Simulation summary

[r2SCAN+rVV10] Rb3NaU3S8 [R-3m, rhombohedral]: minimum uranium–sulfur bond distance d_min = 2.69 angstrom, minimum sodium–sulfur bond distance d_min = 2.89 angstrom, minimum rubidium–sulfur bond distance d_min = 3.29 angstrom
[DFT (r2SCAN)] CaIrPd [Imma, orthorhombic]: σ_abs/V for a small spherical nanoparticle in water at λ = 400–700 nm = 17 μm²/μm³, σ_abs/V for a small spherical nanoparticle in water at λ = 700–1350 nm = 3.8 μm²/μm³
[DFT (r2SCAN)] VMn2Co [P4/mmm, tetragonal]: imaginary dielectric function ε2 (interband only) at 0.5 eV = 46, imaginary dielectric function ε2 (interband only) at 0.75 eV = 42, imaginary dielectric function ε2 (interband only) at 1 eV = 28, imaginary dielectric function ε2 (interband only) at 1.25 eV = 16, imaginary dielectric function ε2 (interband only) at 1.5 eV = 18, imaginary dielectric function ε2 (interband only) at 2 eV = 20
[DFT (r2SCAN)] Rh2ZnAl8 [C2/m]: L* = 81, CIELAB a* = 1, CIELAB yellow-blue coordinate b* = 0.00, CIE 1976 a,b chroma = 1
[r2SCAN+rVV10] Cs5AgO2Te [P4/mmm]: electron effective mass for density of states calculations = 1.5 m₀, effective density of states at the conduction band edge at 300 K = 4.6e+19 per cm³, CB1–CB2 separation = 1.09 eV, hole effective mass mh* = 2.0 m₀, hole DOS mass mdh = 6.8 m₀, 300 K effective density of valence-band states NV = 4.5e+20 per cm³
[DFT (r2SCAN)] La9YSn2 [P4/mmm], 119Sn Mössbauer spectrum: Sn Mössbauer isomer shift with respect to CaSnO3 or SnO2 = 1.79 mm/s, Sn Mössbauer ΔEQ = -0.17 mm/s, EFG Vzz (Sn) = 2.03 ×10²¹ V/m², ηQ(Sn) = 0.00
[DFT (r2SCAN)] PbHf3O8 [P2, monoclinic]: electron effective mass for density of states calculations = 1.6 m₀, effective density of states at the conduction band edge at 300 K = 5.3e+19 per cm³, CB1–CB2 separation = 2.72 eV, hole effective mass mh* = 4.2 m₀, hole DOS mass mdh = 8.2 m₀, 300 K effective density of valence-band states NV = 5.9e+20 per cm³
[DFT (r2SCAN)] Rb3BiCd2O6 [C2/m, monoclinic]: energy offset between the first and second valence bands = 0.00 eV